First-principles data

Calculations on ordered Ga0.375Al0.625As (P3m1, #156) with r²SCAN yield a volume per atom of 22.8 Å³/atom.

Calculations on CsTlSe (P4/nmm, #129) with r²SCAN yield a me* of 0.49 m0.

Calculations on ordered Ge0.5Si2.5C (Pmm2, #25) (+3.6% [100] uniaxial strain) with HISS (remark: without LO-TO splitting) yield a highest phonon wavenumber at q = 0 (without LO–TO splitting) of 706 cm⁻¹.

With PBEsol+DMFT, we obtain for CrIr3 (Pm-3m, #221) (biaxial ε∥ = -0.75%, (110) plane) a theoretical Eg of 0.00 eV.